Simulation summary

Fe4Co3Ni (Cmmm)
functional: MACE-MPA-0 (machine-learned potential)
formation energy from the elements: -0.02 eV/atom

In4S3Se3 (P2/m)
functional: r²SCAN+D3(BJ)
minimum distance from In to its nearest neighbors: 2.525 Å
distance from indium to the furthest atom in its first coordination sphere: 2.910 Å

TaSiC2 (Pmm2)
functional: rev-vdW-DF2
D(E) averaged from about 0.2 eV below to about 0.2 eV above E_F: 0.362 states/eV per atom

SnSi5C4Ge2 (P3m1)
functional: GFN1-xTB (tight binding)
remark: without LO-TO splitting
ω_max(Γ): 826 cm-1